Calculated properties

formula	symmetry	method	result
C5H6N4O	P2_1/c	r2SCAN+rVV10	average electron effective mass 4.60 m_e
BaSeO3	Pnma	r2SCAN shifted to the HSE06 gap	energy at which direct absorption first reaches 1 per micrometre 5.53 eV; calculated E_onset − E_g 0.08 eV; energy at which direct absorption first reaches 10 per micrometre 5.68 eV; direct optical absorption coefficient α at λ = 589 nm 0.00 per μm; maximum theoretical PV efficiency for a 0.5-micrometer-thick absorber (direct absorption only) 0.0 %
V3AsN	Cmcm	r²SCAN	interband ε_2 at 0.5 eV 77; interband ε_2 at 0.75 eV 50; interband ε_2 at 1 eV 39; interband ε_2 at 1.25 eV 31; interband ε_2 at 1.5 eV 29; interband ε_2 at 2 eV 24
Zn2OsSc3	Cmmm	r²SCAN	ρλ product along the least favorable axis 31.9 ×10⁻¹⁶ Ω m²
Al4Ag6Ca	P-6m2	r²SCAN	intensity reflection coefficient at 450 nm 62 %; intensity reflection coefficient at 550 nm 69 %; intensity reflection coefficient at 633 nm 71 %; intensity reflection coefficient at 650 nm 72 %
Sn2Ni9Ta	P4/mmm	r²SCAN	formation energy per atom -0.21 eV per atom
Sn2AgYSe4	P2/m	r2SCAN+rVV10	Bader volume averaged over Ag sites 20.2 Å3; Bader volume averaged over Y sites 15.6 Å3; Bader volume averaged over Sn sites 23.1 Å3; Bader volume averaged over Se sites 30.4 Å3
PtCoF6	P-31c	r2SCAN+U	m(Co) 2.64 Bohr magnetons
RhRbIO6	P312	r2SCAN shifted to the HSE06 gap	RI at 589 nm (polarization ⊥ c) 2.60; n_c(589 nm) 1.91
MoCa6O8	I4/mmm	r2SCAN+U	average electron effective mass 3.00 m_e
AlGa2Zn4	R-3m	r²SCAN	intraband plasma frequency 9.25 eV; r.m.s. Fermi speed 13.4 ×10⁵ m/s; ρλ 8.24 ×10⁻¹⁶ Ω m²; smallest principal plasma frequency 8.85 eV; highest plasma frequency ω_p in any direction 9.98 eV; resistivity scaling figure of merit ρλ for the best axis 7.82 ×10⁻¹⁶ Ω m²
C15H8F2O	Pmn2_1	r2SCAN+rVV10 shifted to the HSE06 gap	energy at which direct absorption first reaches 1 per micrometre 3.78 eV; calculated E_onset − E_g 0.17 eV; energy at which direct absorption first reaches 10 per micrometre 4.09 eV; direct optical absorption coefficient α at λ = 589 nm 0.00 per μm; maximum theoretical PV efficiency for a 0.5-micrometer-thick absorber (direct absorption only) 0.2 %